DFT results

At the r2SCAN level, orthorhombic Ru6 Ti5 V1 (#71) shows an average Bader charge of Ti of 1.45 e, an average Bader charge of V of 1.09 e and an average Bader charge of Ru of -1.39 e.

According to r2SCAN+rVV10, rhombohedral Se8 Ti1 V3 (#166) has an average Bader charge of Ti of 1.66 e, an average Bader charge of V of 1.40 e and an average Bader charge of Se of -0.73 e.

According to r2SCAN, monoclinic Ga2 Sr3 Zn4 (#12) has an average Bader charge of Sr of 1.36 e, an average Bader charge of Zn of -0.57 e and an average Bader charge of Ga of -0.91 e.

At the r2SCAN+rVV10 level, orthorhombic Cs1 Cu1 Se2 Zn1 (#67) shows an average Bader charge of Cs of 0.80 e, an average Bader charge of Cu of 0.28 e, an average Bader charge of Zn of 0.79 e and an average Bader charge of Se of -0.93 e.

At the r2SCAN+rVV10 level, rhombohedral Ce6 S12 Sb1 (#148) shows an average Bader charge of Ce of 1.95 e, an average Bader charge of Sb of 1.58 e and an average Bader charge of S of -1.11 e.

At the r2SCAN level, Ni2Ge (Pnma) shows an average Bader charge of Ni of -0.07 e and an average Bader charge of Ge of 0.14 e.

According to r2SCAN, tetragonal Ag1 Ca2 In8 (#123) has an average Bader charge of Ca of 1.30 e, an average Bader charge of Ag of -0.56 e and an average Bader charge of In of -0.25 e.

According to r2SCAN, tetragonal Ni1 Pt2 V1 (#139) has an average Bader charge of V of 1.37 e, an average Bader charge of Ni of 0.11 e and an average Bader charge of Pt of -0.74 e.